Computed values

NbReMo2Se8 (space group Pmm2), +3% (010) biaxial strain, out-of-plane dimension fixed by rVV10 -> lowest optical phonon at the zone centre (negative if imaginary) 19.60 cm⁻¹
VCr2Co6Al3 (space group Immm) by PBEsol -> bulk modulus 218 GPa
CsRb2TlCl4 (space group P2/m) by PET-OMat-S (machine-learned potential) -> formation energy -1.86 eV per atom
Ba2Sn3O8 (space group C2/m) by r2SCAN+D3(BJ)-ATM -> static dielectric constant 9.8
TiNi2 (space group Cmcm), uniaxially strained by +2% along [010] by HISS (remark: doubtful) -> energy relative to the unstrained cell 3.574 meV/atom, uniaxial stress, positive in tension 3.768 GPa
InAl3P2SbAs (space group Amm2), under an applied pressure of 6 GPa by rVV10 -> volume 23.2 Å³ per atom
Al3NPAs (space group Imm2) by PBEsol (remark: without LO-TO splitting) -> highest zone-center phonon 508 cm⁻¹
Zr2GaN (space group P6_3/mmc), constrained to the Ti2GaN lattice by PBEsol -> phonon-limited resistivity at 300 K 18.3 μΩ cm